Computed values

cubic Mo<sub>3</sub>Al (Pm-3n, No. 223), vacancy-mediated migration of La, substitutional on the Mo site, paired with a Mo vacancy, chemical potentials limited by the elemental phases or spontaneous vacancy formation, competing compounds neglected | RPBE on r2SCAN geometries (remark: the same calculation in r2SCAN missed its lab check; diffusion in real samples may be far faster) | activation energy for diffusion including vacancy formation in the molybdenum-rich limit 5.21 eV | activation energy for diffusion including vacancy formation in the aluminum-rich limit 4.90 eV
cubic purple gold (Fm-3m, No. 225), vacancy-mediated migration of Sc, substitutional on the Al site, paired with an Al vacancy, chemical potentials limited by the elemental phases or spontaneous vacancy formation, competing compounds neglected | RPBE on r2SCAN geometries (remark: the same calculation in r2SCAN missed its lab check; diffusion in real samples may be far faster) | activation energy for diffusion including vacancy formation in the gold-rich limit 1.63 eV | activation energy for diffusion including vacancy formation in the aluminum-rich limit 2.26 eV
cubic hafnium mononitride (Fm-3m, No. 225), vacancy-mediated migration of Sb, substitutional on the N site, paired with a N vacancy, chemical potentials limited by the elemental phases or spontaneous vacancy formation, competing compounds neglected | PBEsol on r2SCAN geometries (remark: the same calculation in r2SCAN missed its lab check; diffusion in real samples may be far faster) | activation energy for diffusion including vacancy formation in the hafnium-rich limit 2.96 eV | activation energy for diffusion including vacancy formation in the nitrogen-rich limit 4.85 eV
cubic zirconium mononitride (Fm-3m, No. 225), vacancy-mediated migration of Pd, substitutional on the N site, paired with a N vacancy, chemical potentials limited by the elemental phases or spontaneous vacancy formation, competing compounds neglected | DFT-r2SCAN (remark: this method missed its lab check; diffusion in real samples may be far faster) | activation energy for diffusion including vacancy formation in the zirconium-rich limit 3.35 eV | activation energy for diffusion including vacancy formation in the nitrogen-rich limit 5.57 eV
cubic tungsten (Pm-3n, No. 223), vacancy-mediated migration of K, on the W sublattice, in a pair with one W vacancy | DFT-r2SCAN (remark: this method missed its lab check on differences between solutes) | intrinsic diffusion activation energy (equilibrium vacancies) 5.45 eV | activation energy for diffusion with a frozen-in vacancy concentration 1.68 eV
hexagonal tantalum mononitride (P-6m2, No. 187), vacancy-mediated migration of Fe, substitutional on the Ta site, paired with a Ta vacancy, chemical potentials limited by the elemental phases or spontaneous vacancy formation, competing compounds neglected | optB86b-vdW on r2SCAN geometries (remark: the same calculation in r2SCAN missed its lab check; diffusion in real samples may be far faster) | activation energy for diffusion including vacancy formation in the tantalum-rich limit 6.44 eV | activation energy for diffusion including vacancy formation in the nitrogen-rich limit 3.77 eV
Ta2C (P-3m1), Ga migration by the vacancy mechanism, on Ta's site, paired with a vacancy of Ta, rich limits set by the pure elements or spontaneous vacancies, ignoring other compounds | DFT-r2SCAN (remark: this method missed its lab check; diffusion in real samples may be far faster) | activation energy for diffusion including vacancy formation in the tantalum-rich limit 8.35 eV | activation energy for diffusion including vacancy formation in the carbon-rich limit 7.26 eV
hexagonal pentatitanium trisilicide (P6<sub>3</sub>/mcm, No. 193), vacancy-mediated migration of Cd, substitutional on the Ti site, paired with a Ti vacancy, chemical potentials limited by the elemental phases or spontaneous vacancy formation, competing compounds neglected | DFT-r2SCAN (remark: this method missed its lab check; an upper bound; diffusion in real samples may be far faster) | activation energy for diffusion including vacancy formation in the titanium-rich limit 5.41 eV | activation energy for diffusion including vacancy formation in the silicon-rich limit 4.11 eV
cubic OsAl (Pm-3m, No. 221), vacancy-mediated migration of Pd, substitutional on the Al site, paired with an Al vacancy, chemical potentials limited by the elemental phases or spontaneous vacancy formation, competing compounds neglected | optB86b-vdW on r2SCAN geometries (remark: the same calculation in r2SCAN missed its lab check; a lower, disordered structure isn't counted; an upper bound; diffusion in real samples may be far faster) | activation energy for diffusion including vacancy formation in the osmium-rich limit 5.64 eV | activation energy for diffusion including vacancy formation in the aluminum-rich limit 6.38 eV
hexagonal molybdenum phosphide (P-6m2, No. 187), vacancy-mediated migration of Sn, substitutional on the P site, paired with a P vacancy, chemical potentials limited by the elemental phases or spontaneous vacancy formation, competing compounds neglected | PBEsol on r2SCAN geometries (remark: the same calculation in r2SCAN missed its lab check; diffusion in real samples may be far faster) | activation energy for diffusion including vacancy formation in the molybdenum-rich limit 3.77 eV | activation energy for diffusion including vacancy formation in the phosphorus-rich limit 5.30 eV
WC (P-6m2), Zr migration by the vacancy mechanism, on W's site, paired with a vacancy of W, rich limits set by the pure elements or spontaneous vacancies, ignoring other compounds | RPBE on r2SCAN geometries (remark: the same calculation in r2SCAN missed its lab check; may not be converged with the cell's size; diffusion in real samples may be far faster) | activation energy for diffusion including vacancy formation in the tungsten-rich limit 9.21 eV | activation energy for diffusion including vacancy formation in the carbon-rich limit 8.81 eV
NbAl3 (I4/mmm), Zn migration by the vacancy mechanism, on Al's site, paired with a vacancy of Al, rich limits set by the pure elements or spontaneous vacancies, ignoring other compounds | RPBE on r2SCAN geometries (remark: the same calculation in r2SCAN missed its lab check; diffusion in real samples may be far faster) | activation energy for diffusion including vacancy formation in the niobium-rich limit 2.60 eV | activation energy for diffusion including vacancy formation in the aluminum-rich limit 3.16 eV